First-principles data

InGaZnO4 in the amorphous phase, In atom (bonded to 5 O; to 6 O without the defect; 2.51 Å from the defect) at an O vacancy holding one H (charge +1; as H on metal; the missing O was bonded to 1 In and 3 Ga; nearest metals Ga at 2.0 Å, Ga at 2.3 Å, Ga at 2.4 Å, In at 2.5 Å and Ga at 3.7 Å) by r²SCAN (remark: not checked against measurements; a learned potential made the glass; without the cell's charged background, about 0.2 eV higher per unit of positive charge; with the core hole its sign may differ) -> initial-state ΔBE(In 1s) vs. the In mean in the defect-free film 0.15 eV, In 1s BE shift (initial state only, same atom, defective minus pristine) 0.21 eV